DFT results

Task: estimate the ωB97M-V//ωB97X-D3(BJ) result for the Ru(OH)₃ + OH dissociation channel of the isolated Ru(OH)₄ molecule (remark: not checked against measurements).
Answer: ΔE_diss(0 K) 2.80 eV

Task: estimate the r²SCAN+rVV10 on r²SCAN geometries result for Li interstitial in a-SiOCN with 11% H (charge state +1, averaged over cells) (remark: not checked against measurements; the glass is a bond-switching model).
Answer: activation barrier for moving 10 Å from the ground-state site 0.89 eV

Q: What does PBEsol (partly with r²SCAN force constants) + T-matrix and Boltzmann transport give for a hydrogen interstitial defect in c-BN (charge state +1, free-carrier scattering neglected, defect concentration 1 × 10²⁰ cm⁻³) (remark: the same calculation in r2SCAN missed its lab check on dopants that give free carriers; the defect's scattering is probably a little low; from a small supercell, whose images affect the defect strongly; rough, as an atom is too loosely held to be harmonic)?
A: The mode-averaged phonon-defect scattering rate at 3 THz with only the interatomic force constants (IFCs) perturbed is 0.51 ns⁻¹, the mode-averaged phonon-defect scattering rate at 4 THz with only the interatomic force constants (IFCs) perturbed is 2.2 ns⁻¹, the mode-averaged phonon-defect scattering rate at 6 THz with only the interatomic force constants (IFCs) perturbed is 52 ns⁻¹, the mode-averaged phonon-defect scattering rate at 8 THz with only the interatomic force constants (IFCs) perturbed is 140 ns⁻¹, the mode-averaged phonon-defect scattering rate at 12 THz with only the interatomic force constants (IFCs) perturbed is 39 ns⁻¹ and the mode-averaged phonon-defect scattering rate at 16 THz with only the interatomic force constants (IFCs) perturbed is 42 ns⁻¹.

Task: estimate the rev-vdW-DF2 result for Rh(C₂H₄)(PF₃)₂* → Rh(PF₃)₂* + C₂H₄* on Rh(111) (remark: this method puts whole depositions too far uphill).
Answer: ΔEr (each adsorbed species calculated separately) -0.01 eV

Task: estimate the r²SCAN+rVV10 result for the etch step (*O)SiF3 + HCl(g) + H2O(g) → *OH + H2O(g) + SiClF3(g) (HCl breaking the last Si-O back bond, with H2O as the proton's relay; once the site has reacted with 2 HF) on amorphous SiO₂ slab with an areal density of 4.1 OH per nm² (initial Si site coordination: 3 F at 1.56/1.57/1.57 Å + 1 O at 1.60 Å, A_cell = 1.45 nm²) (remark: one patch of a glass that a learned potential made; one site of one small amorphous model; the surface is metastable, as it has a lower form).
Answer: O-H distance of the newly formed bond in the product 0.97 angstrom

Task: estimate the ωB97M-V//ωB97X-D3(BJ) result for the gas-phase reaction ZrF₄ + HI → ZrF₃I + HF.
Answer: κ_Eck at 100 °C for the highest-lying TS 1, κ_Eck at 200 °C for the highest-lying TS 1, κ_Eck at 300 °C for the highest-lying TS 1 and κ_Eck at 400 °C for the highest-lying TS 1

Task: estimate the HSE06 on r²SCAN geometries result for an O atom (neighbours Zn at 1.94 Å (which has 3 O), Zn at 2.07 Å (4 O), In at 2.12 Å (5 O), In at 2.22 Å (6 O); 2.93 Å from the defect) at an O vacancy (charge +1; the missing O was bonded to 1 In and 3 Zn; nearest metals Zn at 1.8 Å, Zn at 2.0 Å, Zn at 2.4 Å, In at 2.6 Å and Zn at 3.1 Å) in amorphous In-Zn mixed oxide with a molar In-to-Zn ratio of 1:3 (remark: not checked against measurements; a learned potential made the glass; it may ionize in a larger cell; this form is never the stable one in HSE06).
Answer: isotropic component of the ¹⁷O hyperfine tensor -47.0 MHz, principal ¹⁷O hyperfine coupling constant of smallest magnitude -40.8 MHz, ¹⁷O hyperfine coupling Ayy (intermediate-magnitude principal value) -40.8 MHz and principal ¹⁷O hyperfine coupling constant of largest magnitude -59.4 MHz

Task: estimate the scalar-relativistic PBE0 result for a single gas-phase pair of neutral Ge and Sn atoms (lowest state found, referenced to the free atoms) (remark: not checked against measurements).
Answer: interaction energy ΔE_int at 2.2 Å -1.902 eV